[r²SCAN+rVV10] RbAgHfTe3 in P21/m: per-atom electron population of the occupied Rb(4p) states = 6.0, barycentre of the filled part of the Rb 4p band referenced to the valence band edge Ev = -11.78 eV, per-atom electron population of the occupied Ag(4d) states = 9.9, barycentre of the filled part of the Ag 4d band referenced to the valence band edge Ev = -4.68 eV, per-atom electron population of the occupied Hf(5d) states = 2.8, per-atom electron population of the occupied Te(5s) states = 1.8
[DFT-r2SCAN] tetragonal La2Ir4InAs3 in No. 115: principal EFG component Vzz at the La site = 6.77 ×10²¹ V/m², electric field gradient asymmetry η at the lanthanum nucleus = 0.75, abs(CQ) for La = 33.7 MHz, highest La NQR frequency = 6.80 MHz, principal EFG component Vzz at the In site = -15.6 ×10²¹ V/m², electric field gradient asymmetry η at the indium nucleus = 0.00
[r²SCAN+rVV10] trigonal Ba(SH)2 in No. 164: electron DOS effective mass = 1.6 mₑ, Nc at room temperature = 4.9e+19 cm⁻³, E_CB2 − E_CB1 = 1.34 eV, hole effective mass mp* = 1.2 mₑ, hole DOS mass mdh = 2.3 mₑ, effective valence band density of states (300 K) = 8.7e+19 cm⁻³
[DFT-r2SCAN] orthorhombic LaMn2Si3 in No. 63: N_5d(EF) of La in states/(eV·La atom) = 0.39, N_4f(EF) of La in states/(eV·La atom) = 0.069, N_3d(EF) of Mn in states/(eV·Mn atom) = 0.54, N_3p(EF) of Si in states/(eV·Si atom) = 0.093
[r²SCAN+rVV10] monoclinic C17H17N3O2S in No. 4: ΔE(VB1–VB2) = 0.00 eV
[DFT-r2SCAN] HfNi7 in Fm-3m: real part ε1 of the complex permittivity for 633 nm light = -5.7, imaginary dielectric function ε2(633 nm) = 21
[r²SCAN+rVV10] Ca5Au2Sb5 in C2/m: N_3d(EF) of Ca in states/(eV·Ca atom) = 0.21, N_5d(EF) of Au in states/(eV·Au atom) = 0.062, N_5s(EF) of Sb in states/(eV·Sb atom) = 0.008, N_5p(EF) of Sb in states/(eV·Sb atom) = 0.43
[DFT-r2SCAN] orthorhombic Nb3AuN in No. 63: principal EFG component Vzz at the N site = 0.63 ×10²¹ V/m², electric field gradient asymmetry η at the nitrogen nucleus = 0.72, abs(CQ) for N = 0.314 MHz, highest N NQR frequency = 0.292 MHz
[DFT-r2SCAN] orthorhombic Ba3Ca3Ag4 in No. 38: ωp = 2.22 eV, square root of the mean-square Fermi velocity = 2.88 ×10⁵ m/s, ρ0λ product = 30.7 ×10⁻¹⁶ Ω m², ωp,min = 2.02 eV, ωp,max = 2.41 eV, resistivity–mean free path product along the best axis = 26.8 ×10⁻¹⁶ Ω m²
[DFT-r2SCAN] cascandite (CaScSi3O8(OH)): single-crystal elastic constant C11 = 195 GPa, single-crystal elastic constant C12 = 42.9 GPa, single-crystal elastic constant C13 = 35.7 GPa, single-crystal elastic constant C22 = 237 GPa, single-crystal elastic constant C23 = 48.5 GPa, single-crystal elastic constant C33 = 138 GPa
[r²SCAN+U+rVV10] tetragonal RbMnBr2F in No. 123: Mn–F nearest-neighbor distance = 2.04 Å, Mn–Br nearest-neighbor distance = 2.76 Å, Rb–Br nearest-neighbor distance = 3.43 Å
[DFT-r2SCAN] Ca7Pd2Au2 in Imm2: ωp = 3.06 eV, square root of the mean-square Fermi velocity = 4.74 ×10⁵ m/s, ρ0λ product = 25.9 ×10⁻¹⁶ Ω m², ωp,min = 2.87 eV, ωp,max = 3.32 eV, resistivity–mean free path product along the best axis = 23.3 ×10⁻¹⁶ Ω m²